CrPt4Ni3 (I4/mmm, no. 139) | r2SCAN (remark: doubtful) | shear modulus (Hill average) 103.8 GPa | Young's modulus (Hill average) 269.4 GPa | elastic constant C11 329.1 GPa | elastic constant C12 183.1 GPa | elastic constant C13 168.2 GPa | elastic constant C33 310.2 GPa